DFT results

With RPBE on rescaled r²SCAN geometries, we obtain for H at an interstitial site in PtAl2 (Fm-3m) (p(H2) = 1 bar, compound formation neglected) (remark: not checked against measurements) a log10 of the solubility in H atoms per host atom (100 °C) of -13.0, a log10 of the solubility in H atoms per host atom (400 °C) of -8.4 and a log10 of the solubility in H atoms per host atom (800 °C) of -6.2.